| Crystal | Symmetry | Case | Method | Theoretical smallest direct gap [eV] |
|---|---|---|---|---|
| cubic KYHfTiO6 | F-43m, cubic | P = 2 GPa | QSGW | 4.904 |